compound  space group  case  method  remark  result
ScInGaN3  P3m1  neutral Ga vacancy (site 2 of 2), 36-atom cell  r2SCAN+D3(BJ)  -  total spin magnetic moment of the cell 3 μ_B; largest atomic spin magnetic moment 0.720 μ_B
monoclinic Hf2ZrS2Se4  C2/m, No. 12  2D slab, 1 ML  MACE-MPA-0+D3(BJ) (machine-learned potential)  -  cleavage energy 0.43 J/m^2
monoclinic ordered NaAlS0.5Se1.5  C2, No. 5  neutral V_Se (site 2 of 2), 48-atom supercell, referenced to the pure elements  DFT-PBEsol  -  defect formation energy 2.71 eV
tetragonal Co3PtNi2  I41/amd, No. 141  (0 0 1) surface, slab thickness = 15.8 Å  SOGGA  doubtful: it includes the strain energy of another functional's geometry  surface energy per unit area 2.99 J/m^2
trigonal PtAg2  P-3m1, No. 164  (10-11) surface, slab thickness = 11.4 Å  DFT-r2SCAN  -  average DOS within approximately ±0.2 eV of the Fermi level 0.368 states/eV per atom
HP2-silicon disulfide  P21/c, No. 14  W_Si (site 1 of 3), 1 in every 12 substituted  DFT-r2SCAN  -  ΔE_sub 2.07 eV
rocksalt titanium carbide  -  Na_Ti, 1 in every 16 substituted  MVS  -  average DOS within approximately ±0.4 eV of the Fermi level 0.240 states/eV per atom
Hf2MnIn  P4/mmm  (110) surface, 8.9 Å film  DFT-PBEsol  -  surface energy per unit area 1.82 J/m^2